Simulation summary

- the reaction HCOOH* → HCOO* + H* on Ru(10-15) precovered with 2.4 Me-amd per nm², 1.69 nm² cell, Me-amd: N,N'-dimethylacetamidinate: rev-vdW-DF2 O-H bond length in the transition state (breaking bond) 1.34 Å, magnitude of the TS imaginary frequency with the slab atoms held fixed 1229 cm^-1, net Bader charge of the adsorbate at the transition state -0.43 e, zero-point energy correction to the forward activation energy -0.19 eV